First-principles data

Q: What does PBE+D3(BJ) give for a 2D sheet of InGaSe2 in P-3m1 (3 ML) (remark: doubtful)?
A: The VBM depth below vacuum is 5.54 eV.

Q: What does r2SCAN give for a 2D sheet of Ga2SeS (remark: doubtful)?
A: The VBM depth below vacuum is 6.35 eV.

Q: What does HSE06@PBE give for the (001) face of B1 barium selenide (9.8 Å slab)?
A: The VBM depth below vacuum is 4.82 eV.
As measured, BaSe (cubic, Fm-3m) has an ionisation energy of 4.7 eV (298 K, photoelectric threshold).

Q: What does PBE give for the (10-10) face of InGaS3 in R32 (3.7 Å slab)?
A: The VBM depth below vacuum is 6.28 eV.